Formula	Symmetry	System	experiment	Method	Remark	Magnetic moment [μ_B/atom]
MnPtTe	R3m	-1% uniaxial strain along [1-100]	-	SOGGA	-	0.0
Ti6Co5Ir	Immm, #71	-	-	HSE06 hybrid DFT	-	0.4
NiPt	P2/m, #10	-	NiPt (disordered, Fm-3m): saturation moment per atom 0.25 μB (disordered, vibrating sample magnetometer)	vdW-DF2	-	0.4
Zr4Co3NiSi4	I-42m, #121	-	-	SCAN+rVV10	-	0.2
Ta2TiO6	C2/m, #12	C2/m site ordering, fraction of unlike pairs = 67%	-	HSE06 hybrid DFT	-	0.2
FeCo2Ni2	R3m, #160	+1.5% (0001) biaxial strain	-	DFT (PBEsol)	-	1.4
manganese dioxide	Pnnm, #58	-	-	DFT (PBEsol)	-	0.0
MnPt2	Pnma, #62	-	-	DFT (PBEsol)	-	0.0
inverse spinel iron(II,III) oxide	-	+2% axial strain in the [110] direction	unstrained Fe3O4 (Fd-3m): saturation moment per atom 0.586 μB (approximate)	DFT (PBEsol)	-	0.6
MnN2Se2	C2/m	spins parallel	-	HSE06 hybrid DFT	-	0.6
L21 GdAg2In	-	+6.75% [110]/[001] shear strain	-	HSE06 hybrid DFT	-	1.8
Mn2Ni5Si	Pbam, #55	-	-	vdW-DF2	-	1.2
HgFe	P4/mmm, #123	-	-	GAM	not the ground state; doubtful	0.0
Ti4CoCu8Al3	P4/mmm, #123	under an applied pressure of 8 GPa	-	DFT-LDA	-	0.1
MgCrF6	R-3, #148	-	-	HSE06 hybrid DFT	-	0.2
FePt2	I4_1/amd, #141	collinear AFM, moments changing sign from one (110) plane to the next	-	DFT (PBEsol)	-	0.0
Co5In2Ni	R3m	+2% biaxial strain in the (10-10) plane, other dimensions held	-	HISS	doubtful: the cells may be in different spin or electronic states, so their differences needn't come from the stated change	1.3
Zn2MnPN4	Amm2, #38	-	-	WC	-	0.0
V6Pt7	R-3m, #166	-	-	r2SCAN meta-GGA	doubtful	0.3
TmMn2Ge2	I4/mmm, #139	+3% (110) biaxial strain	-	rMS-RPBEl	-	1.2
Sc4CoCu3	P4/mmm, #123	-	-	r2SCAN+rVV10	-	0.1
Mn2Ir4GaAl	P4/mmm, #123	-	-	HSE06 hybrid DFT	-	1.1
CaCu3O4	Cmmm, #65	-1.5% axial strain in the [010] direction	-	optB86b-vdW+SOC	-	0.0
RhNi3Cu4	I4/mmm, #139	under an applied pressure of 15 GPa	-	HSE06 hybrid DFT	-	0.3